With transition-state theory on r2SCAN+rVV10, we obtain for the reaction [C4H10O3P]* + MoO2Cl2 → Cl* + [C4H10O3P]MoO2Cl* at a full inhibitor layer of butylphosphonic acid (bound by BuPO3H2 → PC4H10O3* + ½ H2; 5.4 per nm²) on bare Cu(111) (1.48 nm² cell, gas at 10 Pa) (remark: not checked against measurements; a higher saddle may lie on the way; from a constrained structure, not a true saddle; the top may be a constrained point on the way into the layer; with estimated vibrations) a Arrhenius activation energy of the reaction from the adsorbed state (400 °C) of 1.07 eV, a log10 of the prefactor of the reaction from the adsorbed state in s⁻¹ (400 °C) of 13.0, a log10 of the rate constant of the reaction from the adsorbed state in s⁻¹ (400 °C) of 4.9 and a log10 of the forward rate per site in s⁻¹, ignoring the reverse reaction (400 °C) of -5.5.

Calculations on the reaction [C5H7O2]* + Ru(dmbd)(CO)3 → [C5H7O2]Ru(dmbd)(CO)2* + CO (Ru(dmbd)(CO)3 = tricarbonyl(2,3-dimethylbutadiene)ruthenium) at a full inhibitor layer of acetylacetone (enol) (bound by Hacac + NH2* → C5H7O2* + NH3; 3.4 per nm²), less one molecule per cell, on amorphous Si3N4 with 4.3 NH2 and 4.3 NH per nm² (1.16 nm² cell, gas at 10 Pa) with transition-state theory on HSE06-D3(BJ)//r2SCAN+rVV10 (remark: not checked against measurements; an unconfirmed saddle; its edge-sharing tetrahedra may be unusually reactive; one patch of a glass that a learned potential made; the slab has a lower form; with estimated vibrations) yield a Arrhenius activation energy of the reaction from the adsorbed state (250 °C) of 1.88 eV, a log10 of the rate constant of the reaction from the adsorbed state in s⁻¹ (250 °C) of -3.9, a log10 of the reverse rate constant in s⁻¹ (250 °C) of 6.8 and a log10 of the reaction probability per collision (250 °C) of -16.7.

With transition-state theory on rev-vdW-DF2//r2SCAN+rVV10, we obtain for the reaction O-H* + HfCl4 → O-HfCl3* + HCl at a full inhibitor layer of (3-aminopropyl)triethoxysilane (bound by APTES + H* → SiC7H18NO2* + C2H6O; 1.4 per nm²), less one molecule per cell, on amorphous SiO2 with 4.1 OH/nm² (cell footprint 1.45 nm², gas pressure set to 10 Pa) (remark: not checked against measurements; one patch of a glass that a learned potential made; the slab has a lower form; with estimated vibrations) a Arrhenius activation energy of the reaction from the adsorbed state (250 °C) of 0.76 eV, a log10 of the rate constant of the reaction from the adsorbed state in s⁻¹ (250 °C) of 5.8, a log10 of the reverse rate constant in s⁻¹ (250 °C) of 12.5 and a log10 of the reaction probability per collision (250 °C) of 0.0.

Calculations on the reaction N-H* + Ru(EtCp)(dmpd) → N-Ru(EtCp)* + Hdmpd (Ru(EtCp)(dmpd) = (2,4-dimethylpentadienyl)(ethylcyclopentadienyl)ruthenium) on AlN(0001) with every outermost Al atom capped, 75% by NH2 and 25% by NH3 (cell footprint 1.00 nm², gas pressure set to 10 Pa) with transition-state theory on rev-vdW-DF2//r2SCAN+rVV10 (remark: this method missed its lab check on sticking probabilities; a higher saddle may lie on the way; crowded by its periodic images; the polar slab has an unscreened field) yield a Arrhenius activation energy of the reaction from the adsorbed state (250 °C) of 2.64 eV, a log10 of the rate constant of the reaction from the adsorbed state in s⁻¹ (250 °C) of -12.7, a log10 of the reverse rate constant in s⁻¹ (250 °C) of 7.1 and a log10 of the reaction probability per collision (250 °C) of -24.9.

With transition-state theory on optB88-vdW//r2SCAN+rVV10, we obtain for the reaction O-H* + Ru(tmm)(CO)3 → O-Ru(CO)3(tmm·H)* (Ru(tmm)(CO)3 = tricarbonyl(trimethylenemethane)ruthenium) at a full inhibitor layer of trimethoxy(propyl)silane (bound by Si(nPr)(OMe)3 + H* → SiC5H13O2* + CH4O; 2.0 per nm²) on amorphous WO3 slab with a surface OH density of 4.1 per nm², modeling the native oxide on tungsten (cell footprint 1.46 nm², gas pressure set to 10 Pa) (remark: not checked against measurements; a structure isn't fully relaxed; an upper limit; from a constrained structure, not a true saddle; one patch of a glass that a learned potential made; other bonds change too; the true top may be higher; with estimated vibrations) a Arrhenius activation energy of the reaction from the adsorbed state (250 °C) of 1.47 eV, a log10 of the rate constant of the reaction from the adsorbed state in s⁻¹ (250 °C) of -1.1 and a log10 of the reaction probability per collision (250 °C) of -12.7.

Calculations on the reaction Mo(NMe2)4 → Mo(NMe2)3* + NMe2* (Mo(NMe2)4 = tetrakis(dimethylamido)molybdenum) at a full inhibitor layer of acetic acid (bound by AcOH → C2H3O* + O* + ½ H2; 3.9 per nm²), less one molecule per cell, on bare Mo(110) (1.54 nm² cell, gas at 10 Pa) with transition-state theory on rev-vdW-DF2//r2SCAN+rVV10 (remark: not checked against measurements; each molecule is taken to wait as the bound ion; its electronic state is in doubt; the adsorbed precursor is ionized, so this holds only at about one per cell; with estimated vibrations) yield a Arrhenius activation energy of the reaction from the adsorbed state (250 °C) of 0.37 eV, a log10 of the rate constant of the reaction from the adsorbed state in s⁻¹ (250 °C) of 5.8 and a log10 of the forward rate per site in s⁻¹, ignoring the reverse reaction (250 °C) of 3.8.

Calculations on the reaction O-H* + Ru(tmm)(CO)3 → O-Ru(CO)3(tmm·H)* (Ru(tmm)(CO)3 = tricarbonyl(trimethylenemethane)ruthenium) at a full inhibitor layer of acetylacetone (enol) (bound by Hacac + OH* → C5H7O2* + H2O; 3.1 per nm²) on amorphous Ta2O5 with 4.7 OH/nm² (cell footprint 1.27 nm², gas pressure set to 10 Pa) with transition-state theory on r2SCAN+rVV10 (remark: not checked against measurements; one patch of a glass that a learned potential made; the slab has a lower form; with estimated vibrations) yield a Arrhenius activation energy of the reaction from the adsorbed state (250 °C) of 1.80 eV, a log10 of the prefactor of the reaction from the adsorbed state in s⁻¹ (250 °C) of 12.9, a log10 of the rate constant of the reaction from the adsorbed state in s⁻¹ (250 °C) of -4.4, a log10 of the reverse rate constant in s⁻¹ (250 °C) of 3.6 and a log10 of the forward rate per site in s⁻¹, ignoring the reverse reaction (250 °C) of -11.9.

Calculations on the reaction HfCl4 → HfCl3* + Cl* at a full inhibitor layer of dichlorodimethylsilane (bound by SiMe2Cl2 → SiC2H6* + 2 Cl*; 2.0 per nm²), less one molecule per cell, on bare tungsten(110) (cell footprint 1.48 nm², gas pressure set to 10 Pa) with transition-state theory on r2SCAN+rVV10 (remark: not checked against measurements; from a constrained structure, not a true saddle; the inhibitors move aside, over an unknown barrier; with estimated vibrations) yield a Arrhenius activation energy of the reaction from the adsorbed state (250 °C) of 0.22 eV, a log10 of the prefactor of the reaction from the adsorbed state in s⁻¹ (250 °C) of 13.1, a log10 of the rate constant of the reaction from the adsorbed state in s⁻¹ (250 °C) of 11.0, a log10 of the reverse rate constant in s⁻¹ (250 °C) of 12.6 and a log10 of the forward rate per site in s⁻¹, ignoring the reverse reaction (250 °C) of 4.1.

With transition-state theory on rev-vdW-DF2//r2SCAN+rVV10, we obtain for the reaction O-H* + Si2H6 → O-SiH2(SiH3)* + H2 on NH2/OH/NH-terminated amorphous Si2N2O (1.7, 3.4 and 3.4 groups/nm², respectively) (cell footprint 1.18 nm², gas pressure set to 10 Pa) (remark: this method missed its lab check on sticking probabilities; its edge-sharing tetrahedra may be unusually reactive; one patch of a glass that a learned potential made; the slab has a lower form) a Arrhenius activation energy of the reaction from the adsorbed state (250 °C) of 1.26 eV, a log10 of the rate constant of the reaction from the adsorbed state in s⁻¹ (250 °C) of -0.1, a log10 of the reverse rate constant in s⁻¹ (250 °C) of -5.3 and a log10 of the reaction probability per collision (250 °C) of -12.8.

Calculations on the reaction O-H* + Ru(EtCp)2 → O-Ru(EtCp)* + EtCpH (Ru(EtCp)2 = bis(ethylcyclopentadienyl)ruthenium) at a full inhibitor layer of acetic acid (bound by AcOH + OH* → C2H3O2* + H2O; 4.1 per nm²), less one molecule per cell, on amorphous TiO2 with 4.1 OH/nm² (cell footprint 1.46 nm², gas pressure set to 10 Pa) with transition-state theory on rev-vdW-DF2//r2SCAN+rVV10 (remark: not checked against measurements; an unconfirmed saddle; one patch of a glass that a learned potential made; with estimated vibrations) yield a Arrhenius activation energy of the reaction from the adsorbed state (250 °C) of 2.07 eV, a log10 of the rate constant of the reaction from the adsorbed state in s⁻¹ (250 °C) of -7.2, a log10 of the reverse rate constant in s⁻¹ (250 °C) of 1.0 and a log10 of the reaction probability per collision (250 °C) of -17.2.

Calculations on the reaction Hf(NMe2)4 → C8H23HfN4* + H* (by C-H scission, on the surface's metal atoms; Hf(NMe2)4 = tetrakis(dimethylamido)hafnium) at a full inhibitor layer of pyridine (bound by pyridine → C5H4N* + ½ H2; 4.5 per nm²), less one molecule per cell, on bare TiN(100) (1.78 nm² cell, gas at 10 Pa) with transition-state theory on optB88-vdW//r2SCAN+rVV10 (remark: not checked against measurements; a higher saddle may lie on the way; its electronic state is in doubt; with estimated vibrations) yield a Arrhenius activation energy of the reaction from the adsorbed state (250 °C) of 2.24 eV and a log10 of the rate constant of the reaction from the adsorbed state in s⁻¹ (250 °C) of -13.7.

With transition-state theory on rev-vdW-DF2//r2SCAN+rVV10, we obtain for the reaction Ru(tmm)(CO)3 → Ru(tmm)(CO)2* + CO* (Ru(tmm)(CO)3 = tricarbonyl(trimethylenemethane)ruthenium) at a full inhibitor layer of bis(dimethylamino)dimethylsilane (bound by SiMe2(NMe2)2 → SiC6H17N2* + ½ H2; 1.9 per nm²), less one molecule per cell, on bare Ru(0001) (1.57 nm² cell, gas at 10 Pa) (remark: not checked against measurements; from a constrained structure, not a true saddle; with estimated vibrations) a Arrhenius activation energy of the reaction from the adsorbed state (250 °C) of 0.09 eV, a log10 of the rate constant of the reaction from the adsorbed state in s⁻¹ (250 °C) of 12.2, a log10 of the reverse rate constant in s⁻¹ (250 °C) of 10.7 and a log10 of the forward rate per site in s⁻¹, ignoring the reverse reaction (250 °C) of 4.2.